According to r2SCAN ΔSCF on r2SCAN+rVV10 geometries, an N atom (in C8H24N4Ta; bonded to 2 C and Ta; N-C 1.45 to 1.46 Å, N-Ta 2.04 Å) of the adsorbed product of the step Ta(NMe2)5 → Ta(NMe2)4* + NMe2* on adsorbate-free Ge(100) with buckled Ge-Ge dimers in a p(2×2) arrangement (areal coverage of 0.78 per square nanometer) (remark: not checked against measurements; the product may have lower forms) has a core-level N 1s binding-energy shift relative to N bonded to 2 C and Ta in gaseous Ta(NMe2)5, a mean over 5 such atoms of 0.40 eV, an initial state contribution to the N 1s XPS shift relative to N bonded to 2 C and Ta in Ta(NMe2)5 vapour, mean of 5 such atoms of 1.89 eV and a ΔEFS, final-state part of the N 1s CLS referenced to N bound to 2 C and Ta in gaseous Ta(N(CH3)2)5, mean of 5 such atoms of -1.49 eV.
According to r2SCAN on HSE06 geometries, a vacant oxygen site (VO) in zirconium(IV) silicate (ZrSiO4) in I41/amd (charge +1, spin 1/2, about Cs symmetry, nucleus: Zr with 7 O at 2.03 to 2.27 Å, 3.78 Å from the atom with the most spin) (remark: this charge is never the stable one; the isotropic part lacks core polarization; in a test radical the isotropic part was over 25% off the all-electron value) has an anisotropic component (A∥ − A_iso)/2 of the ⁹¹Zr hyperfine tensor of -4.17 MHz.
At the HSE06 ΔSCF level, a Si atom (bonded to 1 O at 1.59 Å and 3 Si at 2.35 to 2.36 Å; bonded to the added O; 0.9 Å into the Si from the interface) at a Si dangling bond (backed by three Si, a model of the Pb1 centre) with added O (charge -1; 0.2 Å into the Si from the interface) in a stack of Si4O5N2 on Si(001) (remark: atoms' shifts narrowly missed their lab check; one small model of the interface; the frozen core made Si's shifts 12% too large in test molecules) shows a Si 2p core-level shift relative to the same atom in the defect-free structure of 0.09 eV.
According to rev-vdW-DF2 on r2SCAN+rVV10 geometries, one Br atom on a free-standing trigonal prismatic (1H) MoS2 monolayer with one top-plane S atom removed (remark: r2SCAN+rVV10 missed the one such barrier measured; bonds of the sheet break open; the atom probably desorbs more easily than it passes; partly strain, at r2SCAN+rVV10's lattice constant) has a top-to-bottom penetration barrier from the landing site of 7.74 eV and a below-to-above crossing barrier from the landing site of 6.01 eV.
According to r2SCAN + T-matrix and Boltzmann transport, Sn on C's site in 3C-SiC in F-43m (charge +3, 3 unpaired electrons, no free-carrier scattering, 1e20 defects/cm³) (remark: this method missed its lab check on dopants that give free carriers; the defect's scattering is probably a little low; leaves out scattering by the defect's spin or reorientation) has a ⟨τph-def⁻¹⟩ at 2 THz of 2.9 ns⁻¹, a ⟨τph-def⁻¹⟩ at 3 THz of 410 ns⁻¹, a ⟨τph-def⁻¹⟩ at 4 THz of 83 ns⁻¹, a ⟨τph-def⁻¹⟩ at 6 THz of 48 ns⁻¹, a ⟨τph-def⁻¹⟩ at 8 THz of 150 ns⁻¹ and a ⟨τph-def⁻¹⟩ at 12 THz of 150 ns⁻¹.
According to r2SCAN+rVV10//rev-vdW-DF2, CH3OH adsorbed on Ru(10-15) precovered with 0.6 cymene per nm² (1.69 nm² cell, cymene: p-cymene) (remark: the same calculation in rev-vdW-DF2 missed its lab check on clean surfaces; the search may have missed a lower arrangement of the layer) has an E_ads (negative if bound) of -1.08 eV.
At the HSE06 on r2SCAN geometries level, an O atom (bonded to 1 In and 3 Ga; to 3 Ga without the defect; 2.57 Å from the defect) at interstitial H (charge -1; as H on metal; nearest metals Ga at 1.7 Å, Ga at 1.8 Å, Ga at 2.7 Å, Ga at 3.2 Å and Ga at 3.2 Å) in amorphous In-Ga oxide (In:Ga = 1:5) (remark: such values missed their lab check; a learned potential made the glass; usually not the lowest form at this charge) shows a NQCC C_Q for ¹⁷O of 2.06 MHz.
At the hybrid DFT (HSE06) level, H interstitial in amorphous In-Hf-O (In:Hf = 5:1) (sample mean) (remark: a learned potential made the glass; not checked against measurements; the RPA puts such levels lower in energy) shows a depth of the (+1/-1) level below the conduction band edge with each charge state at its most stable site and only the hydride counted at -1 of -0.98 eV.
According to ωB97X-D3(BJ), the transition state of the gas-phase protolysis Co(CH2CHCH2)(CO)3 + CH3CH(CH3)OH → Co(CH3CH(CH3)O)(CO)3 + CH3CHCH2 (singlet path) has an imaginary frequency magnitude of 1403 cm⁻¹ and a Hirshfeld partial charge summed over the first reactant's atoms of 0.00 e.
According to r2SCAN on HSE06 geometries, the aluminum-aluminum pair (AlGe–AlGe) in argutite (germanium(IV) oxide) (spin-1/2 center with charge -1, near-Cs symmetry) has a N↑ − N↓ summed over all Al atoms of -0.01 electrons, a N↑ − N↓ summed over all Ge atoms of -0.03 electrons and a N↑ − N↓ summed over all O atoms of 1.04 electrons.
At the HSE06 ΔSCF level, an O atom (bonded to 1 H at 1.00 Å, 2 Hf at 2.12 to 2.56 Å and 1 Zn at 2.17 Å; bonded to the added H; 1.0 Å into the amorphous HfO2 from the interface) at Al on In's site with added H (charge +1; 0.6 Å into the amorphous In3GaZn2O8 from the interface) in a stack of amorphous HfO2 on amorphous In3GaZn2O8 (remark: atoms' shifts narrowly missed their lab check; one small model of the interface) shows an O 1s core-level shift relative to the same atom in the defect-free structure of 1.76 eV.
At the PBEsol on r2SCAN+rVV10 geometries level, perovskite SrZrO3 with 2 Gd substituting for Sr and 1 Sr vacancy per 8 formula units (min-energy config. found, stress = 0, SG Pm, axes apc ≤ bpc ≤ cpc) (remark: this method missed its lab check) shows an optical dielectric constant ε_opt (E ∥ a) of 4.63, a high-frequency relative permittivity ε∞ in the b direction of 4.67 and a high-frequency dielectric constant along c of 4.76.
At the r2SCAN+rVV10 level, the reaction Ge2H5* + H* → GeH2* + GeH4(g) (elimination from an adsorbed fragment; the group's GeH3 leaves with the other site's H, and its Ge atom bonds to that site) at the two atoms of one dimer (Si-Ge2H5 and Si-H) on Si(001) 2x1 (rest of the surface covered with H) (periodic cell with a 2.36 nm² cross section) (remark: not checked against measurements; a higher saddle may lie on the way; other bonds change too; the saddle covers only part of the step) shows a reverse barrier height measured from the adsorbed product state of 1.16 eV.
At the HSE06 ΔSCF on r2SCAN+rVV10 geometries level, a Cl atom (bonded to Hf; accepting an H bond from O) of intact adsorbed HfCp2Cl2 on hydroxylated monoclinic HfO2(-111), with 2.3 terminal OH and 2.3 bridging OH per nm² (coverage 0.76 per nm²) (remark: not checked against measurements) shows a core-level Cl 2p3/2 binding-energy shift (relative to Cl bonded to Hf in gaseous HfCp2Cl2) of -0.89 eV.
According to CCSD(T)//ωB97X-D3(BJ), the gas-phase protolysis PtF5I + HI → PtF4I2 + HF (remark: the same calculation in ωB97M-V missed its lab check on transition metals' reaction enthalpies; strong spin-orbit coupling is left out) has a ΔH_rxn at 298 K of -163.5 kJ mol⁻¹.
At the DFT (r2SCAN) level, a Zn atom (bonded to 4 O; 2.33 Å from the defect) at interstitial H (charge -1; as a hydroxyl; nearest metals Zn at 2.3 Å, Zn at 2.4 Å, Zn at 2.5 Å, Ga at 2.5 Å and Zn at 2.7 Å) in amorphous oxide of Ga and Zn in the atomic ratio 1:5 (remark: not checked against measurements; a learned potential made the glass; metals trap two of the electrons, and in HSE06 such forms are almost never as stable as charge +1; includes a lasting rearrangement of the glass; without the cell's charged background, about 0.2 eV higher per unit of positive charge; with the core hole its sign may differ) shows a Zn 1s XPS binding energy shift (initial-state approximation) referenced to the mean of all Zn sites in the defect-free film of 0.00 eV and a Zn 1s BE shift (initial state only, same atom, defective minus pristine) of -0.41 eV.
At the r2SCAN molecular dynamics level, the recoil ejection of SiCl from the surface of Si0.5Ge0.5(100)-(2×1) with one H per dimer atom and 0.8 Cl per nm² substituted for H (single trajectory, recoil energy 8.045 eV, whole SiCl group kicked along the outward surface normal, 3 Si–Ge bonds to the surface, group's Si atom 1.94 Å below the topmost atom, 1.22 nm² cell, 0 K) shows an out-of-plane translational kinetic energy of the SiCl group at time 128.96 fs of 0.75 eV and an out-of-plane translational kinetic energy of the SiCl group at time 164.16 fs of 0.49 eV.
At the harmonic transition-state theory on r2SCAN+rVV10//rev-vdW-DF2 level, the reaction TiCp2* + H* → Ti(Cp)* + CpH* on Si/Ti-terminated C54-TiSi2(131) (axes a < b < c) (remark: the same calculation in rev-vdW-DF2 missed its lab check on barriers; only an estimate, as no saddle converged) shows a log10 of the backward rate constant in site⁻¹ s⁻¹ at 300 °C and unit coverages of 1.0.
At the DFT-PBEsol level, the band of the antisymmetric deformation of CH3 bonded to C (2 modes per cell) at the reacting site after the step O-H* + SiMe3(OEt) → O-SiMe2(OEt)* + CH4 on α-cristobalite SiO2(101) slab bearing 4.9 single silanols (≡Si-OH) per square nanometer of surface (lateral cell size 1.6 nm²) (remark: not checked against measurements; the product may have lower forms; rough, from few k-points) shows a sum of the two in-plane components of the infrared intensity per cell of 7.6 km/mol.
According to DFT (r2SCAN), the cadmium-vacancy pair (CdGa–VP) in 3C-gallium monophosphide (charge -2, atom: Cd with 3 P at 2.59 to 2.74 Å and 3 Ga at 2.74 to 3.19 Å, part of the defect) has a ground-state Bader charge of Cd of 0.50 e.
At the hybrid DFT (HSE06) level, an interstitial rhodium atom (Rh_i) in wurtzite gallium mononitride (charge +1, spin 1, about C3v symmetry, nucleus: Ga with 4 N at 1.84 to 2.13 Å and 1 Rh at 2.30 Å, 2.3 Å from the atom with the most spin, mean of 3 alike) shows an e²qQ/h for ⁶⁹Ga of -60.3 MHz, a η_EFG of 0.21, a local spin population from Voronoi analysis of -0.007 electrons, a Ns↑ − Ns↓ in the atom's PAW sphere of -0.004 electrons, a p-orbital spin population in the atom's PAW sphere of -0.005 electrons and an atomic d spin population ρd (PAW sphere) of -0.001 electrons.
At the r2SCAN on r2SCAN+rVV10 geometries level, a Cl atom (in ClMoO2; bonded to Mo) of reacted MoO2Cl2 (split into ClMoO2 (on Ni) and Cl (on Ni)) on clean Ni(111) (areal coverage of 1.20 per square nanometer) (remark: other products may be lower) shows a ground-state Bader charge of Cl of -0.52 e, a Bader charge on core-ionised Cl, counting the hole's positive charge of 0.03 e and a core-hole-induced increase in the adsorbate's Bader electron count (overestimates CT) of 0.78.
At the DLPNO-CCSD(T)/CBS//B3LYP-D4 plus ωB97M-V/SMD solvation level, the process Si(OH)(CH3)(OSiH3)2 + S(O)2(OH)(OOH) → Si(OH)(OCH3)(OSiH3)2 + H2SO4 in the aqueous phase (in pure water, 1 M undissociated molecules, continuum solvation only) (remark: checked against only a few measurements) shows a free-energy change ΔG from reactants to products at 25 °C of -352.1 kJ mol⁻¹.
At the hybrid DFT (HSE06) level, a Si dangling bond with three C neighbors and an added S atom near the polar 4H-SiC/SiO2 interface (0.8 Å from the SiO2/4H-SiC(0001) Si-face interface (interface 1), on the 4H-SiC side) (remark: one site in one model; the site was built around H, so may be tight; a lower structure may be missing; the passivant also bonds to other atoms; not checked against measurements) shows an Eb(S) at constant q = -1 (vs. free S atom, Eb > 0 means bound) of 4.25 eV, an energy gain on capture of a neutral S atom from vacuum (Fermi level at the centre of the 4H-SiC gap, positive if exothermic) of 2.61 eV and an Eb vs. free S atom (EF = Ec of 4H-SiC, > 0 if bound) of 4.25 eV.